Calculated properties

amorphous HfO2 with 6.7 F per nm², reaction MoO2Cl2 → MoO2Cl* + Cl* at a full inhibitor layer of butanethiol (bound by BuSH + F* → C4H9S* + HF; 4.2 per nm²), less one molecule per cell,, 1.19 nm² cell
functional: rev-vdW-DF2//r2SCAN+rVV10
remark: not checked against measurements; one patch of a glass that a learned potential made; other bonds change too; the slab has a lower form
reaction energy (from the separated reactants to the adsorbed products): -0.64 eV